{"compound": "La2CrMoO8", "space_group": "C2", "method": "r²SCAN", "remark": "doubtful", "total magnetic moment per atom [μB/atom]": 0.17}
{"compound": "hexagonal LiO", "space_group": "P-6m2", "system": "under an applied pressure of 8 GPa", "method": "r²SCAN", "a-axis length [Å]": 3.009, "c lattice constant [Å]": 3.835, "ρ_calc [g/cc]": 2.533, "mean NN distance [Å]": 1.759, "shortest bond length from Li to its first coordination sphere [Å]": 1.898, "longest Li–neighbour distance in the first coordination sphere [Å]": 2.086, "experimental value": "LiO (P63/mmc) at ambient pressure: density = 2.36 g/cm³ (given as specific gravity)"}